N on O's site in amorphous InGaZnO4 of low density (4.75 g/cm³), charge 0, with N bonded to Ga at 1.88 Å, In at 2.12 Å, In at 2.20 Å | r²SCAN (remark: a learned potential made the glass) | Bader charge on that N atom: -1.12 e
CCHOH on Ir(111) | rev-vdW-DF2 (remark: this method missed its lab check) | formation energy E_f with respect to gaseous CH₄, H₂O and H₂: 1.85 eV
amorphous In-Ga-Zn oxide (In:Ga:Zn = 2:1:1), O atom (neighbours Zn at 2.05 Å (which has 4 O), Ga at 2.08 Å (4 O), In at 2.16 Å (6 O), In at 2.19 Å (6 O); 3.81 Å from the defect) at interstitial H (charge -1; as H on metal; nearest metals Ga at 1.8 Å, In at 2.1 Å, Zn at 2.6 Å, Zn at 2.7 Å and In at 3.0 Å) | HSE06 on r²SCAN geometries (remark: such values missed their lab check; a learned potential made the glass; usually not the lowest form at this charge) | electric quadrupole coupling constant C_Q of the O-17 nucleus: 1.39 MHz | quadrupole asymmetry parameter η: 0.10
α-cristobalite SiO₂(101) with a surface NH₂ density of 4.9 nm⁻², band of the N-H stretch of weakly hydrogen-bonded NH bonded to two Si (one mode per cell) at the reacting site after the step N-H* + SiMe3(NMe2) → N-SiMe3* + HNMe2, 1.6 nm² cell | rev-vdW-DF2 (remark: one of several forms of this termination; the product may have lower forms) | mean bond length ⟨r⟩ of the stretching bonds: 1.032 angstrom
In-Zn-O in the amorphous phase (In:Zn at. ratio 5:1), O atom (bonded to 4 In; 2.80 Å from the defect) at an O vacancy holding two H (charge +2; as one H on metal and a hydroxyl; the missing O was bonded to 3 In; nearest metals In at 2.1 Å, In at 2.1 Å, In at 2.3 Å, In at 3.4 Å and In at 3.6 Å) | HSE06 on r²SCAN geometries (remark: such values missed their lab check; a learned potential made the glass; includes a lasting rearrangement of the glass) | electric quadrupole coupling constant C_Q of the O-17 nucleus: 1.26 MHz
Ga-Zn-O in the amorphous phase (Ga:Zn at. ratio 5:1), Ga atom (bonded to 4 O; to 5 O without the defect; 3.70 Å from the defect) at interstitial H (charge -1; as a hydroxyl; nearest metals Zn at 2.4 Å, Ga at 2.4 Å, Ga at 2.9 Å, Ga at 3.1 Å and Ga at 3.6 Å) | HSE06 on r²SCAN geometries (remark: such values missed their lab check; a learned potential made the glass; metals trap two of the electrons, and in HSE06 such forms are almost never as stable as charge +1; includes a lasting rearrangement of the glass) | ⁷¹Ga quadrupolar coupling constant C_Q: -19.7 MHz
the gas-phase dissociation i-C3F7OCH3 → i-C3F7 + OCH3, parent molecule: heptafluoroisopropyl methyl ether | ωB97M-V//ωB97X-D3(BJ) (remark: not checked against measurements) | dissociation energy at 0 K: 3.89 eV
amorphous Si3N4 with 4.3 NH2 and 4.3 NH per nm², carrying the product of Ru(dmbd)(CO)3 → Ru(dmbd)(CO)2* + CO, reaction Ru(dmbd)(CO)2* + H2 → RuH(CO)2(dmbd·H)*, 1.16 nm² cell, gas at 10 Pa | transition-state theory on rev-vdW-DF2//r²SCAN+rVV10 (remark: not checked against measurements; a higher saddle may lie on the way; its edge-sharing tetrahedra may be unusually reactive; one patch of a glass that a learned potential made; the slab has a lower form) | log10 of the forward rate constant from the adsorbed state (s⁻¹) at 250 °C: 1.3